First-principles data

Compound & Symmetry & Case & Functional & Remark & Surface energy [J/m2] \\
\hline
Sc2AlB6 & Pbam & (311) surface & r²SCAN & - & 2.30 \\
MgSb4Se7 & P-3m1 & (10-13) face & r²SCAN & - & 0.27 \\
inverse spinel NiFe2O4 & Imma & (110) surface & r2SCAN+U & may be polar & 1.60 \\
Ba2YPaO6 (barium yttrium protactinium oxide) & Fm-3m & (210) face & r²SCAN & - & 1.07 \\
TlWSbO6 & Ima2 & (011) face & r2SCAN+rVV10 & may be polar & 1.12 \\
Sc6Mg3O (scandium magnesium oxide) & R-3m & (01-12) face & r²SCAN & - & 1.03 \\
Fe2TiSi & Fm-3m & (110) surface, no spin & r²SCAN & - & 3.03 \\
Mg-Ir-In compound MgIrIn5 & P4/mmm & (101) face & r²SCAN & - & 0.45 \\
Ag2SnTeSe2 & Cmc2_1 & (100) face & r2SCAN+rVV10 & - & 0.28 \\
Cs2NaInCl6 & Fm-3m & (100) surface & r²SCAN & - & 0.24 \\
Dy-Ni-Ga compound Dy6Ni2Ga & Immm & (101) face, without spin polarization & r²SCAN & - & 1.15 \\
Ru-Rh compound RuRh4 & R-3m & (0001) face & r²SCAN & - & 2.17 \\